When Mg at the Mo(110)/Ti(0001) coincidence interface (solute substituted into the most open Mo site, one per 1.05 nm², 15:14 surface cells matched, rotation angle 0.4°, Ti strains 1.4% and -0.6%) is calculated with r2SCAN (remark: not checked against measurements; an idealized interface, with no sites tried inside the Ti; the partner has distorted; a lower, rearranged form isn't counted), the segregation energy from substitutional solution in bulk molybdenum (negative when the solute is bound) is 0.05 eV.

We ran r2SCAN on Mg at the Mo(110)/TiN(001) coincidence interface (substitution at the most open Mo site, coverage one solute per 0.84 nm², 12 and 10 surface cells matched, relative rotation 26.2°, TiN strained -1.9% and -4.1%) (remark: not checked against measurements; an idealized interface, with no sites tried inside the TiN) and found that its segregation energy from substitutional solution in bulk molybdenum (negative when the solute is bound) is -0.56 eV.

When In at the bcc Mo Σ3(110) twist grain boundary (area per solute atom of 0.84 nm²) is calculated with PBEsol (remark: the same calculation in r2SCAN missed its lab check), the E_seg at the most favorable segregation site, relative to a substitutional site in bulk Mo (negative if bound) is -0.10 eV.